We ran HSE06 hybrid DFT on Au2Fe3 (#123) (at the lattice parameters of Fe3Ni2) (remark: doubtful: it relaxed to a cell whose proportions differ from the given one's by over 8%) and found that its magnetization M is 1.79 μB/atom.

When ZnCoRhTa (#216) ((110) plane strained biaxially by +1.2%) is calculated with TM, the magnetization M is 0.25 μB/atom.

We ran HSE06 hybrid DFT on OsKBr6 (#166) (under an applied pressure of 1 GPa) and found that its magnetization M is 0.38 μB/atom.

We ran r2SCAN meta-GGA on ZrMnY2S6 (#146) (parallel (FM) spin order) and found that its magnetization M is 0.50 μB/atom.